DFT results

Crystal  Theory  Remark  Result  measured
junction between SrxPb1−xTiO3 (x = 0.5) and SrTiO3 grown on SrTiO3(001)  a dielectric-dependent hybrid + SOC  -  hole barrier from the first layer into the second 0.843 eV; theoretical first layer's gap 2.54 eV; theoretical second layer's gap 3.45 eV  -
InP0.875Sb0.125/Zn0.3125Mg0.6875Se on InP(110)  HSE06 + SOC  -  hole barrier from the first layer into the second 1.43 eV; theoretical first layer's gap 0.959 eV; theoretical second layer's gap 2.97 eV  -
InP0.9375Sb0.0625/CdS0.875Te0.125 on InP0.9375Sb0.0625(110)  HSE06 + SOC  -  hole barrier from the first layer into the second 0.642 eV; theoretical first layer's gap 1.11 eV; theoretical second layer's gap 1.65 eV  -
junction between In0.75Ga0.25As0.0625P0.3125Sb0.625 and In0.625Ga0.375As0.25Sb0.75 grown on Al0.75Ga0.25Sb(110)  HSE06 + SOC  -  hole barrier from the first layer into the second -0.195 eV; theoretical second layer's gap 0.214 eV  -
K0.5Ag0.5NbO3/AgNbO3 on SrTiO3(001)  a dielectric-dependent hybrid + SOC  -  hole barrier from the first layer into the second -0.394 eV; theoretical first layer's gap 2.59 eV; theoretical second layer's gap 2.18 eV  -
Ge/Al0.6875Ga0.3125As on AlAs(110)  HSE06 + SOC  -  hole barrier from the first layer into the second 1.06 eV; theoretical first layer's gap 0.670 eV; theoretical second layer's gap 1.97 eV  -
junction between β-(AlxGa1−x)2O3 (x = 0.125) and β-Ga2O3 grown on β-Al0.5In0.25Ga1.25O3(001)  a dielectric-dependent hybrid + SOC  this method failed a lab check: barrier for holes  hole barrier from the first layer into the second 0.00303 eV  -
GaN/In0.0625Al0.4375Ga0.5N on GaN(0001)  HSE06 + SOC  this method failed a lab check: barrier for holes  hole barrier from the first layer into the second 0.287 eV  -
junction between GaAs and ZnSe grown on GaAs(110)  HSE06 + SOC  -  hole barrier from the first layer into the second 0.945 eV; theoretical first layer's gap 1.30 eV; theoretical second layer's gap 2.32 eV  the interface of GaAs with ZnSe: valence band offset 0.96 eV (in size, ZnSe deposited on GaAs at 300 C)
junction between PbHfO3 and SrxPb1−xHfO3 (x = 0.5) grown on KTa0.75Nb0.25O3(001)  a dielectric-dependent hybrid + SOC  -  hole barrier from the first layer into the second 0.0583 eV; theoretical first layer's gap 3.05 eV; theoretical second layer's gap 3.88 eV  -
junction between AlxGa1−xN (x = 0.75) and In0.0625Al0.25Ga0.6875N grown on GaN(0001)  HSE06 + SOC  this method failed a lab check: barrier for holes  hole barrier from the first layer into the second -0.267 eV  -
junction between β-(AlxGa1−x)2O3 (x = 0.25) and β-(AlxGa1−x)2O3 (x = 0.75) grown on β-Al0.5Ga1.5O3(010)  a dielectric-dependent hybrid + SOC  this method failed a lab check: barrier for holes  hole barrier from the first layer into the second 0.192 eV  -
junction between InxGa1−xN (x = 0.1875) and GaN grown on In0.1875Ga0.8125N(10−10)  HSE06 + SOC  this method failed a lab check: barrier for holes  hole barrier from the first layer into the second 0.0719 eV  -
junction between In0.9375Al0.0625As0.875Sb0.125 and In0.3125Al0.375Ga0.3125As0.6875Sb0.3125 grown on GaSb(001)  HSE06 + SOC  -  hole barrier from the first layer into the second -0.0899 eV; theoretical first layer's gap 0.250 eV  -
junction between PbZrxSn1−xO3 (x = 0.5) and YScO3 grown on KTaO3(001)  a dielectric-dependent hybrid + SOC  -  hole barrier from the first layer into the second 0.511 eV; theoretical first layer's gap 3.10 eV; theoretical second layer's gap 6.53 eV  -
Al0.0625Ga0.9375N/In0.375Al0.625N on ZnO(10−10)  HSE06 + SOC  this method failed a lab check: barrier for holes  hole barrier from the first layer into the second 0.0847 eV  -